Calculated properties

When one impact of a neutral 35 eV Ar atom on Si(100)-(2×1) surface with all dimers doubly occupied by F (one per dimer atom) (incident along the normal, aimed at a point 0.1 Å from the highest Si atom, on a line that passes 0.59 Å from F 1.5 Å above the top and 0.10 Å from Si at the top, slab at 0 K, at the moment of the greatest force on the projectile) is calculated with r²SCAN+rVV10 on r²SCAN geometries (remark: not checked against measurements; one trajectory, not a mean), the potential energy relative to the slab at rest and the projectile at infinity is 11.39 eV. When one impact of a neutral 15 eV He atom on bare W(100) (incident along the normal, on a line that passes 0.19 Å from W 1.5 Å below the top and 0.21 Å from W 4.7 Å below the top, slab at 0 K, at the moment of the greatest force on the projectile) is calculated with r²SCAN+rVV10 on r²SCAN geometries (remark: not checked against measurements; one trajectory, not a mean), the potential energy relative to the slab at rest and the projectile at infinity is 13.91 eV. We ran r²SCAN+rVV10 on r²SCAN geometries on one impact of a neutral 14.3 eV Xe atom on pristine platinum (111) surface (incident at 45° from the normal, on a line that passes 1.69 Å from Pt at the top and 0.41 Å from Pt at the top, slab at 0 K, at the moment of the greatest force on the projectile) (remark: not checked against measurements; one trajectory, not a mean) and found that its potential energy relative to the slab at rest and the projectile at infinity is 3.43 eV.